Computed values

## polar orthorhombic (Pca21) Hf0.5Zr0.5O2, (101) film at -3% biaxial strain, one quasi-random Hf16Zr16O64 cell, uniform polarization reversal with the polar and spacer layers swapping roles
r2SCAN+rVV10 results
mean anion displacement between the two polarization states, relative to the cations: 0.614 angstrom
anion effective charge Z_eff averaged over its displacement: -1.98 e

## Co₂Si [No. 62], anti-site disordering, S = 0.51 on a scale from 0 (random) to 1 (ordered), ferromagnetic start, static atoms, directional average, majority and minority spin currents in parallel
r2SCAN + Kubo-Greenwood on PBEsol geometries results
remark: not checked against measurements; may be somewhat high, as the method gives the perfect crystal a resistivity too; spin mixing could raise it; unreliable and perhaps mostly an artifact, as the method gives even the perfect crystal a sizable resistivity; the host has few or slow carriers, so it may be off severalfold; any ferromagnetism of this host is weak, and may not be real; a cell changed shape, which a film might not allow; this functional tends to overestimate metals' moments
ρ_0: 123 μΩ-cm

## Nb [No. 229], Znᵢ diffusion
PBEsol on r2SCAN geometries results
remark: not checked against measurements
solution energy at the highest saddle point, relative to bulk Zn: 3.32 eV

## dissociation of adsorbed Rh(hfac)(CO)₂ into adsorbed Rh(CF₃C(O)CC(CF₃)O)(CO)₂ and adsorbed H on Rh(211) carrying 5.6 preadsorbed CH₃ per nm², 1.78 nm² cell, hfac: hexafluoroacetylacetonate
RPBE//rev-vdW-DF2 results
remark: the reactant is unbound in this method, so this means little
barrier height from the adsorbed reactant to the transition state: 1.57 eV

## surface reaction AlCl₃* → AlCl₂* + Cl* over θ-CuAl₂(101) (Al/Cu termination)
rev-vdW-DF2 results
d_TS(Al-Cl), breaking bond: 3.07 angstrom
absolute value of the transition-state imaginary frequency, frozen slab: 78 cm^-1
q_ads(TS), net Bader charge: -0.40 e
ΔE_ZPE‡ for the forward reaction: -0.01 eV

## OH-terminated α-cristobalite SiO₂(101) with 4.9 single Si-OH groups per nm², band of the O-H stretch of weakly hydrogen-bonded OH bonded to Si (one mode per cell) at the reacting site before the step O-MoCl4* + N2H4 → O-MoCl3(NHNH2)* + HCl (earlier: MoCl5 binds at O-H and loses Cl as HCl), in-plane cell area of 1.6 nm²
r2SCAN+rVV10 results
mean length of the bonds involved in the stretch: 0.968 angstrom
Cartesian spring constant between the bonded atoms along the internuclear axis: 46.1 eV/Å²
hydrogen-bonded H···Cl separation: 2.33 angstrom

## the reaction Si3H8* → SiH3SiHSiH3* + H* on Si-terminated Mo3Si(110) precovered with 5.9 I per nm², 1.35 nm² cell
RPBE//rev-vdW-DF2 results
remark: not checked against measurements; it may split as it lands; an adsorbate has partly split
energy change of the surface reaction, each species adsorbed on its own: 1.89 eV

## free-standing (011) slab of polar orthorhombic (Pca21) HfO₂ with 8 cation layers, polar axis along c, 4 H₂O adsorbed on each surface and 1 H⁺ transferred from the positive to the negative surface per 37 Å² cell
r2SCAN+rVV10 results
remark: not checked against measurements; the bare film is only metastable; some molecules are loosely bound and turn easily; sensitive to the arrangement of H
ionisation potential shift relative to the clean slab (measured from the bulk valence band maximum, averaged over the two faces): 0.35 eV